DFT results

At the DFT (r2SCAN) level, K2N2Cl (C2/m) shows a volume per atom of 23 Å³/atom.

At the DFT (r2SCAN) level, HfSiC2 (Pmc2_1, #26) shows a volume per atom of 13 Å³/atom.

According to SevenNet-l3i5 (machine-learned potential), Gd2CCl (R-3m) has a volume per atom of 20 Å³/atom.

According to HSE06+D3, BiPS (P1, #1) (remark: doubtful: the cells may differ in a second way, such as a distortion that only some of them made, so their differences needn't come from the stated change) has a volume per atom of 26 Å³/atom.

According to DFT (r2SCAN), Cd2AlAg3Ba3Ge6 (F222, #22) has a volume per atom of 24 Å³/atom.

According to DFT (r2SCAN), Ti2LaSrO6 (P4/mmm, #123) has a volume per atom of 12 Å³/atom.

At the hybrid DFT (HSE06) level, V6CrOs5 (Immm) shows a volume per atom of 13 Å³/atom.

According to rev-vdW-DF2, WNbS4 (Cm, #8) has a volume per atom of 18 Å³/atom.

At the DFT (PBEsol) level, RhCr (Cmmm, #65) shows a volume per atom of 12 Å³/atom.

At the PET-OMat-S (machine-learned potential) level, Al4Ni (C2/m) shows a volume per atom of 16 Å³/atom.

At the MACE-MPA-0 (machine-learned potential) level, Pt4Pd3 (Immm) shows a volume per atom of 16 Å³/atom.

According to DFT (PBEsol), PtRu2W (Cmcm, #63) has a volume per atom of 14 Å³/atom.